{"compound": "SrEuMnO4", "space_group": "I4mm, tetragonal", "method": "r²SCAN+U", "field gradient's asymmetry (Sr)": 0.00, "field gradient's asymmetry (Mn)": 0.00}
{"compound": "LaMnIrGe2", "space_group": "I-4m2, tetragonal", "method": "DFT (r2SCAN)", "field gradient's asymmetry (Mn)": 0.39}
{"compound": "Sc2Ir5ZnB2", "space_group": "P4/mbm, tetragonal", "method": "DFT (r2SCAN)", "field gradient's asymmetry (B)": 0.23}
{"compound": "TaFeNiIr", "space_group": "Pmmm", "method": "DFT (r2SCAN)", "field gradient's asymmetry (Ta)": 0.61, "highest NQR line (Ta) [MHz]": 96.8, "field gradient Vzz (Fe) [×10²¹ V/m²]": -3.83}
{"compound": "AgAu3Al2", "space_group": "C2/m", "method": "DFT (r2SCAN)", "field gradient's asymmetry (Ag)": 0.18}
{"compound": "Sr2RhIrO8", "space_group": "P-1", "method": "DFT (r2SCAN)", "field gradient's asymmetry (Rh)": 0.29}
{"compound": "BaAuScTe2Se", "space_group": "Cmcm, orthorhombic", "method": "r²SCAN+rVV10", "field gradient's asymmetry (Ba)": 0.17, "field gradient Vzz (Au) [×10²¹ V/m²]": -3.17, "field gradient's asymmetry (Au)": 0.35}
{"compound": "La2Pt4Al3", "space_group": "Cmce, orthorhombic", "method": "DFT (r2SCAN)", "field gradient's asymmetry (La)": 0.43}
{"compound": "NiIr2F8", "space_group": "C2/m, monoclinic", "method": "r²SCAN+U", "field gradient's asymmetry (Ni)": 0.07, "field gradient Vzz (Ir) [×10²¹ V/m²]": -25.7, "field gradient's asymmetry (Ir)": 0.76}
{"compound": "CaCoPt2Si2", "space_group": "Cmmm, orthorhombic", "method": "DFT (r2SCAN)", "field gradient's asymmetry (Co)": 0.19}
{"compound": "AuGaTe2", "space_group": "Ibam", "method": "r²SCAN+rVV10", "field gradient's asymmetry (Te)": 0.05}
{"compound": "Y5AuSn3", "space_group": "P63/mcm, hexagonal", "system": "119Sn Mössbauer spectroscopy", "method": "DFT (r2SCAN)", "field gradient's asymmetry (Sn)": 0.12}
{"compound": "Ba2Pt4AgZn3", "space_group": "P-4m2, tetragonal", "method": "DFT (r2SCAN)", "field gradient's asymmetry (Ba)": 0.57, "field gradient Vzz (Ag) [×10²¹ V/m²]": 0.28}
{"compound": "CoPd4Au", "space_group": "Pmmm, orthorhombic", "method": "DFT (r2SCAN)", "field gradient's asymmetry (Co)": 0.54, "field gradient Vzz (Au) [×10²¹ V/m²]": -3.23, "field gradient's asymmetry (Au)": 0.84}
{"compound": "Mg2MoIr5B2", "space_group": "P4/mbm, tetragonal", "method": "DFT (r2SCAN)", "field gradient's asymmetry (B)": 0.48, "quadrupole coupling size (B) [MHz]": 0.196}
{"compound": "Co2Rh3Pt4", "space_group": "C2/m, monoclinic", "method": "DFT (r2SCAN)", "field gradient's asymmetry (Co)": 0.27}
{"compound": "VNiRhIr", "space_group": "Pmmm, orthorhombic", "method": "DFT (r2SCAN)", "field gradient's asymmetry (Ni)": 0.01}
{"compound": "BaSrCa2Zn", "space_group": "P4/mmm", "method": "DFT (r2SCAN)", "field gradient's asymmetry (Ca)": 0.02}
{"compound": "TlGaSnSe3", "space_group": "Cmcm", "system": "119Sn Mössbauer spectrum", "method": "r²SCAN+rVV10", "field gradient's asymmetry (Sn)": 0.17}
{"compound": "Ca4Au5Si2", "space_group": "P2/m, monoclinic", "method": "DFT (r2SCAN)", "field gradient's asymmetry (Si)": 0.34}
{"compound": "Co2Ir", "space_group": "Immm, orthorhombic", "method": "DFT (r2SCAN)", "field gradient's asymmetry (Co)": 0.20, "field gradient Vzz (Ir) [×10²¹ V/m²]": -8.78, "field gradient's asymmetry (Ir)": 0.47}
{"compound": "Pt2HfGe", "space_group": "Cmcm, orthorhombic", "method": "DFT (r2SCAN)", "field gradient's asymmetry (Ge)": 0.63}
{"compound": "Hf2Pd4Au3", "space_group": "C2/m, monoclinic", "method": "DFT (r2SCAN)", "field gradient's asymmetry (Hf)": 0.07}
{"compound": "WCoRuIr", "space_group": "Pmmm, orthorhombic", "method": "DFT (r2SCAN)", "field gradient's asymmetry (Ru)": 0.10, "field gradient Vzz (Ir) [×10²¹ V/m²]": -7.52, "field gradient's asymmetry (Ir)": 0.90}